DFT results

1. monoclinic Sr2H4Se3S (Cm): TASK direction-averaged hole mass mh (harmonic mean) 0.970 mₑ
2. tetragonal Sc2P (P4/nmm): optB86b-vdW calculated VBM–CBM gap 0.0 eV